{"formula": "α-Ta5Si3", "sg": "I4/mcm", "xc": "r²SCAN", "density of states within about 0.4 eV of the Fermi level [states/eV per atom]": 0.351}
{"formula": "HfMoZr2S8", "sg": "C2/m", "xc": "revPBE", "density of states within about 0.4 eV of the Fermi level [states/eV per atom]": 0.364, "spin polarisation near the Fermi level [%]": 33.02, "largest spin moment on one atom [μB]": 0.959}
{"formula": "Nb₂Se₅", "sg": "Pmmn, #59", "xc": "rev-vdW-DF2", "density of states within about 0.4 eV of the Fermi level [states/eV per atom]": 0.336}
{"formula": "Re₂WMoTe₈", "sg": "Pm, #6", "case": "at 6 GPa", "xc": "PBE+D3(BJ)", "density of states within about 0.4 eV of the Fermi level [states/eV per atom]": 0.406}